Calculated properties

Formula & Symmetry & Case & Method & Electron work function [eV] \\
\hline
HfZr2 & P6/mmm & (30-31) surface & DFT (r2SCAN) & 3.3 \\
Th2C & P-3m1 & (01-13) face & DFT (r2SCAN) & 2.9 \\
Nb4W9Se26 & P-62c & (0001) face & r²SCAN+rVV10 & 5.6 \\
HoPdGa2 & Cmcm & (041) face & DFT (r2SCAN) & 3.9 \\
Zr4ON & I4_1md & (100) face & DFT (r2SCAN) & 3.4 \\
Zr2O & P-3m1 & (01-12) face & DFT (r2SCAN) & 3.2 \\
Zr3Ir3GaSi2 & P-62m & (20-21) face & DFT (PBEsol) & 4.3 \\
Pd5Au4Al & Cmmm & (010) face & DFT (PBEsol) & 5.4 \\
Li4Lu5Zr10N20 & C2/m & (001) face & DFT (PBEsol) & 4.0 \\
LiSn4Se8 & C2/m & (001) face & DFT (r2SCAN) & 4.3 \\
AcTe3 & Cmcm & (010) face & r²SCAN+rVV10 & 5.4 \\
Ta2Co3Al & P6_3/mmc & (11-20) face & DFT (r2SCAN) & 4.3 \\